r2SCAN predicts that interstitial molybdenum (Mo_i) in wurtzite GaN (total magnetic moment 2 μB for q = +4 and 3 μB for q = +3, metastable configuration at q = +4) (remark: one charge would lose its carrier to a band; such energies were too low in their lab check) has a vertical emission energy for radiative electron capture at charge state +4 of 1.65 eV and a vertical valence-band-to-defect transition energy, initial charge +4 of 0.71 eV.
r2SCAN predicts that an In atom (bonded to 5 O; 3.82 Å from the defect) at interstitial H (charge -1; as a hydroxyl; nearest metals In at 2.6 Å, In at 2.6 Å, Zn at 2.7 Å, Zn at 2.8 Å and Zn at 3.0 Å) in In-Ga-Zn oxide (amorphous, 2:1:2 metal atomic ratio) (remark: not checked against measurements; a learned potential made the glass; it may ionize in a larger cell; metals trap two of the electrons, and in HSE06 such forms are almost never as stable as charge +1; includes a lasting rearrangement of the glass; without the cell's charged background, about 0.2 eV higher per unit of positive charge; with the core hole its sign may differ) has an In 1s binding energy shift without final-state effects, relative to the In average in the defect-free film of -0.03 eV and an In 1s binding energy shift in the initial-state approximation, relative to the same atom without the defect of -0.02 eV.
collision-limit rate theory on CCSD(T)//ωB97X-D3(BJ) gives the gas-phase ligand-exchange reaction Ni(CH2CHCH2)2 + BH3 → NiH(CH2CHCH2) + BH2CH2CHCH2 (remark: not checked against measurements; no saddle was found, and the real rate may be far lower; a large T1 diagnostic) a base-10 logarithm of an upper limit to the limiting high-pressure rate constant k∞ in cm³ molecule⁻¹ s⁻¹ at 100 °C of -26.6, a base-10 logarithm of an upper limit to the limiting high-pressure rate constant k∞ in cm³ molecule⁻¹ s⁻¹ at 200 °C of -22.3, a base-10 logarithm of an upper limit to the limiting high-pressure rate constant k∞ in cm³ molecule⁻¹ s⁻¹ at 300 °C of -19.6 and a base-10 logarithm of an upper limit to the limiting high-pressure rate constant k∞ in cm³ molecule⁻¹ s⁻¹ at 400 °C of -17.6.
r2SCAN predicts that interstitial C near the SiO2/4H-SiC interfaces on both polar faces (0.9 Å into the amorphous SiO2 from interface 1, the Si face, (0001), of 4H-SiC against SiO2, bonded to 1 C + 1 O + 1 Si at charge +2, bonded to 1 C + 2 Si at charge -2) (remark: one site in one model; the defect moves or rebonds away from this site; the same calculation in HSE06 missed its lab check) has an E(+2/+1) − EV in terms of the 4H-SiC valence band edge of 0.37 eV, an E(+1/0) − EV in terms of the 4H-SiC valence band edge of 1.20 eV and an E(0/-1) − EV in terms of the 4H-SiC valence band edge of 1.91 eV.
a collision-limit estimate on PBE0-D3(BJ) predicts that the gas-phase reaction ZnH(vinyl) → ZnH + vinyl (remark: not checked against measurements) has a maximum possible log10 k∞ at 200 °C, k∞ in s⁻¹ of -17.9, a maximum possible log10 k∞ at 300 °C, k∞ in s⁻¹ of -11.7 and a maximum possible log10 k∞ at 400 °C, k∞ in s⁻¹ of -7.3.
transition-state theory on rev-vdW-DF2//r²SCAN+rVV10 gives HfCl4 adsorbed on a full inhibitor layer of 1,2-ethanedithiol (bound by ethanedithiol → C2H4* + 2 S* + H2; 2.0 per nm²) on bare tungsten(110) (1.48 nm² periodic slab, gas held at 10 Pa) (remark: not checked against measurements; the inhibitors move aside, over an unknown barrier; with estimated vibrations) a log10(equilibrium coverage) of the molecularly adsorbed species at 250 °C, as a fraction of sites and with reactions neglected of -5.9.
B2GP-PLYP-D3(BJ)//ωB97X-D3(BJ) predicts that the gas-phase dissociative electron attachment e⁻ + AlMe3(NCMe) → AlMe2(NCMe)⁻ + CH3 (NCMe: acetonitrile) (remark: not checked against measurements) has a thermodynamic threshold energy at 0 K of 2.68 eV.
HSE06-D3(BJ)//r²SCAN+rVV10 gives the reaction N-H* + SiMe3(OMe) → N-SiMe3* + MeOH (SiMe3(OMe) = methoxytrimethylsilane) on NH2/NH-terminated amorphous Si3N4 (4.3 NH2/nm², 4.3 NH/nm²) (1.16 nm² surface unit cell) (remark: r2SCAN+rVV10 missed its lab check on barriers; a higher saddle may lie on the way; its edge-sharing tetrahedra may be unusually reactive; one patch of a glass that a learned potential made; the slab has a lower form) a barrier height measured from the adsorbed state of 1.33 eV and a TS energy relative to separated reactants of 0.55 eV.